formula  symmetry  system  theory  remark  result
tungstenite (tungsten disulfide)  P63/mmc  vacancy–carbon defect pair (Vac(S)–C(S)), 2H polytype, at the measured lattice, charge 0, atom: W with 1 C at 1.97 Å and 4 S at 2.37 to 2.39 Å, 2.0 Å from the defect  PBEsol ΔSCF on r²SCAN geometries  such values missed their lab check, which had only other elements  binding-energy shift of the W 4f photoemission peak from its position in the defect-free material -0.18 eV
polar o-phase HfO2 (Pca2_1) doped with Ca on 3.12% of cation sites, with 1.56% of the O sites vacant for charge compensation and a further 1.56% vacant uncompensated  -  mechanically free, single SQS configuration Hf31CaO62, uniform polarization flip, spacer layers turn polar and polar layers turn into spacers  r²SCAN+rVV10  this method missed its lab check; real films switch at far lower fields  intrinsic switching field from the maximum slope of the energy path, forward 15.4 MV/cm; Ec,int from the path's maximum slope, backward direction 11.8 MV/cm
gas-phase dissociative electron attachment e⁻ + ZnMe(OH) → Zn(OH) + CH3⁻  -  -  B2GP-PLYP-D3(BJ)//ωB97X-D3(BJ)  not checked against measurements  thermodynamic threshold (T = 0 K) 3.21 eV
dissociation of H from adsorbed BH2OC(CF3)(CHC(CF3)(O)), leaving BHOC(CF3)(CHC(CF3)(O))* with H* also adsorbed, at Ir(111)  -  -  harmonic transition-state theory on RPBE//rev-vdW-DF2  a bond is so stretched that an adsorbate may be little more than its pieces; the saddle has no imaginary mode on a rigid slab; the barrier may be too low, as DFT didn't follow the whole path; the barrier may be far too high, as the path may not begin at the reactant's lowest pose; the reactant is unbound in this method, so this means little  log10(kf/s⁻¹) at 200 °C 9.1; log10(kf/s⁻¹) at 300 °C 9.7; log10(kf/s⁻¹) at 400 °C 10.1
nitrogen vacancy near the Al2O3/GaN(0001) interface  -  1.5 Å deep in GaN from interface 1, the Ga-polar (0001) face of GaN in contact with Al2O3, 4-fold Ga coordinated  HSE06  one site in one model; one charge is only metastable; the defect moves or rebonds away from this site; includes a wider rearrangement of the stack; this method missed its lab check; includes rebonding  vertical trap level above EV of GaN, charge state 0 → +1 1.74 eV; reorganization energy in the final charge state, q = 0 → +1 2.16 eV; 1D configuration coordinate offset ΔQ, charge states +1/0 16.8 amu^½ Å
adsorbed CHF3 on a dried amorphous SiO2 surface having strained, exposed Si atoms and 1.4 free OH groups per nm²  -  non-dissociative adsorption, θ = 0.69 nm⁻²  ωB97M-V//r²SCAN+rVV10  the same calculation in r2SCAN+rVV10 missed its lab check; one small patch, and a learned potential made the glass; the surface is metastable, as it has a lower form  ΔE_ads (negative means binding) -0.44 eV
gas-phase reaction e + AgF2 → AgF + F⁺ + 2e  -  -  CCSD(T)//ωB97X-D3(BJ)  not checked against measurements  thermodynamic threshold (T = 0 K) 19.24 eV
isolated neutral Ar–Nb atom pair  -  state: lowest found, energy reference: free atoms  scalar-relativistic CCSD(T)  not checked against measurements  interaction potential at an internuclear distance of 0.35 Å 3683.5 eV; interaction potential at an internuclear distance of 0.4 Å 2586.1 eV; interaction potential at an internuclear distance of 0.45 Å 1839.6 eV; interaction potential at an internuclear distance of 0.5 Å 1350.3 eV; interaction potential at an internuclear distance of 0.6 Å 787.2 eV; interaction potential at an internuclear distance of 0.7 Å 489.4 eV